Calculations on a (110)-oriented In2AgSc3 surface (space group P4/mmm, tetragonal) (slab thickness = 7.1 Å) with PBEsol yield a calculated electronic band gap of 0.00 eV.

Calculations on Rh2P2SeS (space group P21, monoclinic) with HSE06 yield a calculated electronic band gap of 2.04 eV.

Calculations on a (001)-oriented PuTe2 surface (space group P4/nmm, tetragonal) (slab thickness = 8.7 Å) with HSE06 yield a calculated electronic band gap of 0.00 eV.

Calculations on orthorhombic perovskite VCaO3 with HISS yield a calculated electronic band gap of 0.00 eV.

Calculations on CoTiGe (space group Cmc21, orthorhombic) with HSE06 yield a calculated electronic band gap of 0.00 eV.

Calculations on a (11-20)-oriented AgPd surface (space group P-6m2, hexagonal) (slab thickness = 8.4 Å) with HSE06 yield a calculated electronic band gap of 0.00 eV.

With r2SCAN, we obtain for a (11-20)-oriented AlTaTiN surface (space group P-6m2, hexagonal) (slab thickness = 6.0 Å) a calculated electronic band gap of 0.00 eV.

Calculations on RhCo3Sb8 (space group P1, triclinic) with HSE06 yield a calculated electronic band gap of 0.00 eV.

With PBEsol, we obtain for a (10-10)-oriented Sn2Ga3NiY3 surface (space group P-62m, hexagonal) (slab thickness = 18.7 Å) a calculated electronic band gap of 0.00 eV.

Calculations on the (010) surface of MnFe2Ni3 (space group Amm2) (3.4 Å film) with HSE06 yield a calculated electronic band gap of 0.00 eV.

With r2SCAN+SOC, we obtain for Zn2AgBa (space group R3m, rhombohedral) a calculated electronic band gap of 0.00 eV.

With HSE06, we obtain for the (110) surface of YCuP (space group I41md) (6.9 Å film) a calculated electronic band gap of 0.00 eV.